Simulation summary

Compound	Space group	System	Method	Remark	Result
(010) monoclinic CsYAg8 surface	C2/m	7.1 Å film	PBE	-	mean distance to the nearest neighbour 2.921 Å; distance between the film's outermost nuclei 5.572 Å; shortest distance between two atoms 2.755 Å
Bi3SbS2Te4	Cm	sheet, 2 layers	r2SCAN+D3(BJ)	-	mean distance to the nearest neighbour 2.928 Å; height between the outermost atoms 17.49 Å; mean spacing of the layers 10.12 Å
naquite (iron monosilicide)	-	(001) facet, 4.4 Å film	r²SCAN	-	mean distance to the nearest neighbour 2.320 Å; distance between the film's outermost nuclei 3.164 Å; shortest distance between two atoms 2.282 Å
(110) tetragonal IrCoCdSi surface	P4mm	8.0 Å film	PBEsol	-	mean distance to the nearest neighbour 2.443 Å; distance between the film's outermost nuclei 6.400 Å; shortest distance between two atoms 2.252 Å
(10-10) hexagonal zinc telluride surface	P6_3mc	14.8 Å film	PBEsol	-	mean distance to the nearest neighbour 2.587 Å; distance between the film's outermost nuclei 12.79 Å; shortest distance between two atoms 2.511 Å
(001) α-cristobalite silica surface	P4_12_12	6.8 Å film	LDA	-	mean distance to the nearest neighbour 1.574 Å; distance between the film's outermost nuclei 5.611 Å; shortest distance between two atoms 1.512 Å
Ti2GeSi3	C2221	(110) surface, 6.0 Å film	PBEsol	-	mean distance to the nearest neighbour 2.497 Å; distance between the film's outermost nuclei 5.140 Å; shortest distance between two atoms 2.466 Å
Bi2Sb2SeTe5	C2/m	sheet, 1 layer	PBE+D3(BJ)	-	mean distance to the nearest neighbour 3.020 Å; height between the outermost atoms 7.534 Å; lattice constant a 4.254 Å; lattice constant b 7.377 Å
clausthalite (lead selenide)	-	(001) facet, 9.2 Å film	r²SCAN	-	mean distance to the nearest neighbour 2.986 Å; distance between the film's outermost nuclei 6.030 Å; shortest distance between two atoms 2.957 Å
ThCu2	-	(10-11) film, about 10 Å thick, with Zn for the outermost Cu	PBEsol	-	mean distance to the nearest neighbour 2.641 Å; height between the outermost atoms 7.738 Å; distance from a replaced site to the nearest atom of the rest of the film 2.482 Å
(11-20) wurtzite gallium antimonide surface	P6_3mc	4.3 Å film	PBEsol	-	mean distance to the nearest neighbour 2.599 Å; distance between the film's outermost nuclei 2.717 Å; shortest distance between two atoms 2.599 Å
(111) cubic lithium antimonide surface	Pm-3m	7.1 Å film	LDA	-	mean distance to the nearest neighbour 2.825 Å; distance between the film's outermost nuclei 4.605 Å; shortest distance between two atoms 2.810 Å
(100) tetragonal TaRuN surface	P4/nmm	7.6 Å film	PBE	-	mean distance to the nearest neighbour 2.126 Å; distance between the film's outermost nuclei 6.084 Å; shortest distance between two atoms 1.958 Å
(001) orthorhombic Mg2ZnO3 surface	Immm	18.1 Å film	PBE	-	mean distance to the nearest neighbour 2.089 Å; distance between the film's outermost nuclei 16.63 Å; shortest distance between two atoms 2.011 Å
(10-10) rhombohedral ZrTiN2 surface	R-3m	4.5 Å film	PBE	-	mean distance to the nearest neighbour 2.004 Å; distance between the film's outermost nuclei 3.425 Å; shortest distance between two atoms 1.901 Å
(101) tetragonal cobalt distannide surface	I4/mcm	4.2 Å film	PBE	-	mean distance to the nearest neighbour 2.634 Å; distance between the film's outermost nuclei 2.808 Å; shortest distance between two atoms 2.624 Å
hexagonal lead bromide	P6_3mc	freestanding sheet, 1 layer	rev-vdW-DF2	-	mean distance to the nearest neighbour 3.058 Å; height between the outermost atoms 3.406 Å; lattice constant a 4.398 Å
niggliite (PtSn)	-	(11-20) facet, 6.2 Å film	PBEsol	-	mean distance to the nearest neighbour 2.674 Å; distance between the film's outermost nuclei 4.085 Å; shortest distance between two atoms 2.650 Å
(11-20) rhombohedral Pb3Cd2S3Te2 surface	R3m	8.4 Å film	PBEsol	-	mean distance to the nearest neighbour 2.692 Å; distance between the film's outermost nuclei 8.064 Å; shortest distance between two atoms 2.497 Å
WMoS2Se2	Cm	sheet, 2 layers	PBE+D3(BJ)	-	mean distance to the nearest neighbour 2.443 Å; height between the outermost atoms 9.725 Å; mean spacing of the layers 6.265 Å
C40 CrSi2	P6222	(0001) surface, 10.6 Å film	PBE	doubtful	mean distance to the nearest neighbour 2.411 Å; distance between the film's outermost nuclei 8.601 Å; shortest distance between two atoms 2.343 Å
zabuyelite (Li2CO3)	C2/c	(001) surface, 11.2 Å film	PBEsol	-	mean distance to the nearest neighbour 1.488 Å; distance between the film's outermost nuclei 8.796 Å; shortest distance between two atoms 1.283 Å
IrTe2	C2/m	(010) surface, 4.0 Å film	PBEsol	-	mean distance to the nearest neighbour 2.526 Å; distance between the film's outermost nuclei 2.941 Å; shortest distance between two atoms 2.520 Å
1T-niobium diselenide	-	freestanding sheet, 1 layer	PBE+D3(BJ)	-	mean distance to the nearest neighbour 2.602 Å; height between the outermost atoms 3.370 Å; lattice constant a 3.433 Å
CaCl2	Fm-3m	(111) surface, 3.8 Å film	r²SCAN	-	mean distance to the nearest neighbour 2.943 Å; distance between the film's outermost nuclei 2.169 Å; shortest distance between two atoms 2.943 Å
P2S3	P-1	sheet, 1 layer	PBE+D3(BJ)	-	mean distance to the nearest neighbour 2.136 Å; height between the outermost atoms 2.385 Å; lattice constant a 5.583 Å; lattice constant b 8.566 Å
(001) monoclinic TiVSi4 surface	P2/c	8.1 Å film	PBE	-	mean distance to the nearest neighbour 2.465 Å; distance between the film's outermost nuclei 7.156 Å; shortest distance between two atoms 2.403 Å
Mo	Im-3m	(111) surface, 4.5 Å film	PBEsol	-	mean distance to the nearest neighbour 2.451 Å; distance between the film's outermost nuclei 3.096 Å; shortest distance between two atoms 2.390 Å
(11-20) hexagonal TiClF surface	P6_3/mmc	4.0 Å film	LDA	-	mean distance to the nearest neighbour 2.081 Å; distance between the film's outermost nuclei 3.199 Å; shortest distance between two atoms 1.937 Å
WSTe	P63mc	sheet, 5 layers	PBE+D3(BJ)	-	mean distance to the nearest neighbour 2.521 Å; height between the outermost atoms 29.17 Å; mean spacing of the layers 6.441 Å
(001) rocksalt titanium carbide surface	Fm-3m	6.4 Å film	r²SCAN	-	mean distance to the nearest neighbour 2.128 Å; distance between the film's outermost nuclei 4.353 Å; shortest distance between two atoms 2.088 Å
(100) monoclinic MoReNi4 surface	C2/m	3.8 Å film	PBE	-	mean distance to the nearest neighbour 2.529 Å; distance between the film's outermost nuclei 2.505 Å; shortest distance between two atoms 2.505 Å